monoclinic HfO₂ (P2₁/c), C substitutional on O next to an Y substitutional on Hf (C(O)–Y(Hf)), C1-symmetric defect at the 3-fold O site, q = +2 by PBEsol at r²SCAN's lattice → smallest bond length r(C–O) at the defect centre 1.368 Å
beta-Ga₂O₃ (010) (clean surface), C atom (bonded to O and 2 C, and to O of the surface) of intact adsorbed acetylacetone (enol), adsorption density 0.73 nm⁻² by r²SCAN+rVV10 (remark: the surface is metastable, as it has a lower form; at best metastable, as a reacted form is lower; a bond of the surface opens) → bond distance R(C–O) 1.39 Å, minimum C–C bond length 1.52 Å, longest C–C bond 1.56 Å, interatomic distance of the C-O bond (adsorbate to substrate) 1.42 Å, vertical distance above the highest heavy atom of the adsorbate-free surface 1.6 Å
pristine Cu₂O (111) facet, C atom (bonded to O and Mo; one of 4 alike) of intact adsorbed Mo(CO)6, adsorption density 0.81 nm⁻² by r²SCAN+rVV10 (remark: another termination may be more stable; the surface is metastable, as it has a lower form; partly dissociated, with a bond stretched by over 18%; includes a rearrangement of the slab; a bond of the surface opens) → bond distance R(C–O) 1.14 Å, bond distance R(C–Mo) 2.06 Å, vertical distance above the highest heavy atom of the adsorbate-free surface 1.9 Å
pristine TiN (100) facet, C atom (bonded to O and Ru, and to Ti of the surface; one of 2 alike) of intact adsorbed RuCpEt(CO)2, adsorption density 0.86 nm⁻² by r²SCAN+rVV10 → bond distance R(C–O) 1.23 Å, bond distance R(C–Ru) 1.87 Å, interatomic distance of the C-Ti bond (adsorbate to substrate) 2.24 Å, vertical distance above the highest heavy atom of the adsorbate-free surface 2.0 Å
a-SiO₂ with OH coverage of 4.1 nm⁻², C atom (in a molecule with no bond to the surface; bonded to O and 3 C) of intact adsorbed tBuOH, adsorption density 0.69 nm⁻² by r²SCAN+rVV10 (remark: one small patch, and a learned potential made the glass; the surface is metastable, as it has a lower form) → bond distance R(C–O) 1.48 Å, bond length d(C-C) 1.52 Å, vertical distance above the highest heavy atom of the adsorbate-free surface 0.1 Å